DFT results

Formula	Case	Functional	Remark	Result
amorphous Si3N4 surface with 4.3 NH2 nm⁻² and 4.3 NH nm⁻²	(cyclopentadienyl)tris(dimethylamido)hafnium adsorbed on a full inhibitor layer of hexafluoroacetylacetone (enol) (bound by Hhfac + NH2* → C5HO2F6* + NH3; 1.7 per nm²), A = 1.16 nm², P = 10 Pa	transition-state theory on rev-vdW-DF2//r2SCAN+rVV10	not checked against measurements; one patch of a glass that a learned potential made; the slab has a lower form; with estimated vibrations	log10 of the fractional coverage of physisorbed or chemisorbed intact molecules in equilibrium with the gas at 250 °C, not counting reactions -10.5
bare Ru(0001)	HfCl4 adsorbed on a full inhibitor layer of ethanol (bound by EtOH → C2H5O* + ½ H2; 5.7 per nm²), less one molecule per cell,, 1.57 nm² cell, gas at 10 Pa	transition-state theory on r2SCAN+rVV10	not checked against measurements; the inhibitors move aside, over an unknown barrier; with estimated vibrations	log10 of the fractional coverage of physisorbed or chemisorbed intact molecules in equilibrium with the gas at 250 °C, not counting reactions 0.0
a-HfO2 slab with 6.7 surface OH per nm²	bis(cyclopentadienyl)dimethylhafnium adsorbed on a full inhibitor layer of (dimethylamino)trimethylsilane (bound by SiMe3(NMe2) + H* → SiC3H9* + C2H7N; 2.5 per nm²), less one molecule per cell,, A = 1.19 nm², P = 10 Pa	transition-state theory on optB88-vdW//r2SCAN+rVV10	not checked against measurements; one patch of a glass that a learned potential made; with estimated vibrations	log10 of the fractional coverage of physisorbed or chemisorbed intact molecules in equilibrium with the gas at 250 °C, not counting reactions -2.5
methylated amorphous SiO2 (a model of SiOCH), with 2.8 Si-CH3 and 1.4 OH per nm²	CF3COOH adsorbed, 1.45 nm² cell, gas at 10 Pa	transition-state theory on r2SCAN+rVV10	not checked against measurements; one patch of a glass that a learned potential made; the slab may have a lower form	log10 of the fractional coverage of physisorbed or chemisorbed intact molecules in equilibrium with the gas at 250 °C, not counting reactions -6.1
Co(0001) surface with a full monolayer of hydrogen adsorbed at fcc sites	HfCl4 adsorbed, A = 0.84 nm², P = 10 Pa	transition-state theory on rev-vdW-DF2//r2SCAN+rVV10	not checked against measurements; another reaction may be faster	log10 of the fractional coverage of physisorbed or chemisorbed intact molecules in equilibrium with the gas at 250 °C, not counting reactions -9.1
bare Mo(110)	MoO2Br2 adsorbed on a full inhibitor layer of aniline (bound by aniline → C6H6N* + ½ H2; 2.6 per nm²), 1.54 nm² cell, gas at 10 Pa	transition-state theory on optB88-vdW//r2SCAN+rVV10	not checked against measurements; the adsorbed precursor has a lower state, perhaps behind a barrier; the inhibitors move aside, over an unknown barrier; with estimated vibrations	log10 of the fractional coverage of physisorbed or chemisorbed intact molecules in equilibrium with the gas at 400 °C, not counting reactions -7.2
amorphous Al2O3 with 7.2 OH per nm²	MoOCl4 adsorbed on a full inhibitor layer of acetylacetone (enol) (bound by Hacac + OH* → C5H7O2* + H2O; 3.6 per nm²), 1.11 nm² cell, gas at 10 Pa	transition-state theory on r2SCAN+rVV10	not checked against measurements; one patch of a glass that a learned potential made; the adsorbed precursor is ionized, so this holds only at about one per cell; the slab has a lower form; with estimated vibrations	log10 of the fractional coverage of physisorbed or chemisorbed intact molecules in equilibrium with the gas at 400 °C, not counting reactions -6.6
bare TiN(100)	bis(ethylcyclopentadienyl)ruthenium adsorbed on a full inhibitor layer of butyltrihydroxysilane (bound by Si(nBu)(OH)3 → SiC4H11O3* + ½ H2; 5.6 per nm²), 1.78 nm² cell, gas at 10 Pa	transition-state theory on rev-vdW-DF2//r2SCAN+rVV10	not checked against measurements; its electronic state is in doubt; with estimated vibrations	log10 of the fractional coverage of physisorbed or chemisorbed intact molecules in equilibrium with the gas at 250 °C, not counting reactions -11.0
bare W(110)	tetrakis(dimethylamido)hafnium adsorbed on a full inhibitor layer of N,N-dimethylaniline (bound by PhNMe2 → C8H10N* + ½ H2; 2.0 per nm²), less one molecule per cell,, 1.48 nm² cell, gas at 10 Pa	transition-state theory on r2SCAN+rVV10	not checked against measurements; with estimated vibrations	log10 of the fractional coverage of physisorbed or chemisorbed intact molecules in equilibrium with the gas at 250 °C, not counting reactions -6.7
bare Cu(111)	tetrakis(dimethylamido)hafnium adsorbed on a full inhibitor layer of diethyl sulfide (bound by Et2S → C4H9S* + ½ H2; 2.7 per nm²), less one molecule per cell,, 1.48 nm² cell, gas at 10 Pa	transition-state theory on optB88-vdW//r2SCAN+rVV10	not checked against measurements; with estimated vibrations	log10 of the fractional coverage of physisorbed or chemisorbed intact molecules in equilibrium with the gas at 250 °C, not counting reactions -4.6
a-WO3 surface (4.1 OH nm⁻²) representing the native oxide of tungsten	methoxo(methyl)bis(methylcyclopentadienyl)hafnium adsorbed, A = 1.46 nm², P = 10 Pa	transition-state theory on rev-vdW-DF2//r2SCAN+rVV10	not checked against measurements; one patch of a glass that a learned potential made	log10 of the fractional coverage of physisorbed or chemisorbed intact molecules in equilibrium with the gas at 250 °C, not counting reactions -7.3
OH-covered Cu2O(100) (5.6 bridging OH per nm²), a model for native Cu oxide	MoCl5 adsorbed on a full inhibitor layer of ethanol (bound by EtOH + OH* → C2H5O* + H2O; 5.6 per nm²), less one molecule per cell,, A = 1.43 nm², P = 10 Pa	transition-state theory on optB88-vdW//r2SCAN+rVV10	not checked against measurements; with estimated vibrations	log10 of the fractional coverage of physisorbed or chemisorbed intact molecules in equilibrium with the gas at 400 °C, not counting reactions -3.1